Simulation summary

With vdW-DF-C09, we obtain for a neutral O interstitial defect in hexagonal Au₂Zn₃Sn₂ [P6₃/mmc, no. 194] (42-atom simulation cell, with respect to the elemental phases) (remark: doubtful: it includes the strain energy of another functional's geometry) a defect formation energy of -1.8 eV.
With rev-vdW-DF2, we obtain for neutral N on the C site (site 1 of 2) in trigonal Nb₃AlC₂N₂ [P3m1, no. 156] (32-atom simulation cell, with respect to the elemental phases) (remark: doubtful: it includes the strain energy of another functional's geometry) a defect formation energy of -2.1 eV.
With HSE06+D3(BJ), we obtain for neutral vanadium on the Hf site in trigonal HfVS₄ [P3̄m1, no. 164] (36-atom simulation cell, with respect to the elemental phases) (remark: doubtful: it includes the strain energy of another functional's geometry) a defect formation energy of 2.7 eV.
Calculations on a neutral vacant Bi site in tetragonal Zr₂BiO₂ [I4/mmm, no. 139] (25-atom simulation cell, with respect to the elemental phases) with DFT-PBEsol yield a defect formation energy of 2.4 eV.
Calculations on the neutral Na self-interstitial in trigonal Na₂RhF₆ [P3̄1m, no. 162] (27-atom simulation cell, with respect to the elemental phases) with DFT-r2SCAN (remark: doubtful) yield a defect formation energy of -4.2 eV.
With DFT-PBEsol, we obtain for a neutral vacant Mg site (site 4 of 5) in tetragonal CaMg₁₄Hf [P4/mmm, no. 123] (32-atom simulation cell, with respect to the elemental phases) a defect formation energy of 1.4 eV.
With DFT-r2SCAN, we obtain for neutral Ca on the Ba site in tetragonal BaCaCuBiO₅ [P4mm, no. 99] (36-atom simulation cell, with respect to the elemental phases) a defect formation energy of 0.3 eV.
Calculations on a neutral vacant Sr site in tetragonal Sr₂AuCu₃Sn₄ [P4̄m2, no. 115] (30-atom simulation cell, with respect to the elemental phases) with optB88-vdW (remark: doubtful: it includes the strain energy of another functional's geometry) yield a defect formation energy of 3.7 eV.